With LAK on r2SCAN geometries, we obtain for an O vacancy (charge +1; the missing O was bonded to 2 In and 1 Zn; nearest metals In at 1.9 Å, In at 1.9 Å, Zn at 2.9 Å, Zn at 3.4 Å and Ga at 3.6 Å) in InGaZnO4 in the amorphous phase (remark: not checked against measurements; a learned potential made the glass; this form is never the stable one in HSE06) a root-mean-square width of the entire electron spin resonance spectrum arising from indium, gallium and hydrogen hyperfine interactions of 253.8 mT, a standard deviation σ of the entire In, Ga and H hyperfine pattern in ESR after removing the nucleus with the largest contribution of 111.9 mT and an effective fraction of the ~170-atom cell over which the spin is delocalised (participation ratio) of 0.046.